Calculated properties

Compound, Symmetry, System, Theory, Remark, Result
Sc2GaN3, Immm, -, PBE, -, softest optical mode frequency at q = 0 (negative if unstable) 74.51 cm-1; ⟨ε∞⟩ 9.854; directionally averaged long-wavelength refractive index 3.139
TiNb7N8, P2/m, -, PET-OMat-S (machine-learned potential), -, softest optical mode frequency at q = 0 (negative if unstable) -187.2 cm-1
Hg5S3Se2, R3m, -, Stillinger-Weber (force field), -, softest optical mode frequency at q = 0 (negative if unstable) 28.75 cm-1
L10 NiCu, -, -, LDA, -, softest optical mode frequency at q = 0 (negative if unstable) 205.3 cm-1
GeBiInSe4, I-4m2, -, PET-MAD-S 1.6 (machine-learned potential), -, softest optical mode frequency at q = 0 (negative if unstable) -119.7 cm-1
TiW2, Fmmm, -, PBEsol, -, softest optical mode frequency at q = 0 (negative if unstable) 119.9 cm-1
AuNi2Sn, Amm2, -, MACE-MPA-0 (machine-learned potential), -, softest optical mode frequency at q = 0 (negative if unstable) 39.34 cm-1
GaAl2As2Sb, P3m1, -, PET-OMat-S (machine-learned potential), -, softest optical mode frequency at q = 0 (negative if unstable) 48.53 cm-1
In4PAs3, Pmm2, -, GFN1-xTB (tight binding), -, softest optical mode frequency at q = 0 (negative if unstable) 12.57 cm-1
L12 LuGa3, -, -, r²SCAN, -, softest optical mode frequency at q = 0 (negative if unstable) 89.03 cm-1
BeZnS2, R3m, +3% (0001) biaxial strain, PBEsol, -, softest optical mode frequency at q = 0 (negative if unstable) 111.0 cm-1; ⟨ε∞⟩ 5.690; directionally averaged long-wavelength refractive index 2.385; birefringence Δn (ne − no) -0.013
cubic titanium monocarbide, -, +2% (111) biaxial strain, GFN1-xTB (tight binding), -, softest optical mode frequency at q = 0 (negative if unstable) 344.4 cm-1
Al3InN4, I4/mmm, -, MACE-MPA-0 (machine-learned potential), -, softest optical mode frequency at q = 0 (negative if unstable) 90.67 cm-1
rock-salt titanium mononitride, Fm-3m, "-3.6% [111] uniaxial strain, lateral dimensions fixed", GFN1-xTB (tight binding), -, softest optical mode frequency at q = 0 (negative if unstable) 318.3 cm-1
SiGe, Ama2, -1% [010] uniaxial strain, MACE-MPA-0 (machine-learned potential), -, softest optical mode frequency at q = 0 (negative if unstable) 84.02 cm-1
PbZnSe2, P3m1, -, PET-MAD-S 1.6 (machine-learned potential), doubtful: it relaxed to a cell whose proportions differ from the given one's by over 8%, softest optical mode frequency at q = 0 (negative if unstable) -29.59 cm-1